MgAu2CoC (P4/mmm, tetragonal) by MS-B86bl → density of states within about 0.2 eV of the Fermi energy 0.431 states/eV per atom, spin polarization near the Fermi level -57.59 %, largest atomic spin magnetic moment 1.521 μ_B
NaAu3MnTe4 (P-43m, cubic), on the lattice of NaAu3TiTe4 by rMS-RPBEl (remark: doubtful) → density of states within about 0.2 eV of the Fermi energy 0.447 states/eV per atom
Mn8Ge (I4/mmm, tetragonal), +1.6% biaxial strain in the (001) plane, other dimensions held by HSEsol → density of states within about 0.2 eV of the Fermi energy 0.498 states/eV per atom, strain energy 10.49 meV/atom, average of the two in-plane principal stresses (tension taken as positive) 9.729 GPa
RuNi2Al3 (P4/mmm, tetragonal) by HSE12s → density of states within about 0.2 eV of the Fermi energy 0.221 states/eV per atom
In4MnPd5 (P4/mmm, tetragonal), on the lattice of Mg4MnPd5 by MS-B86bl (remark: doubtful) → density of states within about 0.2 eV of the Fermi energy 0.366 states/eV per atom
Hf4Mn (Ibam, orthorhombic) by DFT-r2SCAN → density of states within about 0.2 eV of the Fermi energy 1.026 states/eV per atom, spin polarization near the Fermi level -2.68 %, largest atomic spin magnetic moment 1.992 μ_B
SnSTe (P21/m, monoclinic) by r2SCAN+rVV10 → density of states within about 0.2 eV of the Fermi energy 0.151 states/eV per atom, total energy with respect to the P2/m structure 17.98 meV/atom
Au2PdIn (I4/mmm, tetragonal) by DFT-PBEsol → density of states within about 0.2 eV of the Fermi energy 0.356 states/eV per atom, average electron speed at the Fermi level 9.894 10⁵ m/s, VRH shear modulus G 26.78 GPa, VRH-averaged elastic modulus E 75.87 GPa, stiffness matrix element C11 184.1 GPa, stiffness matrix element C12 165.0 GPa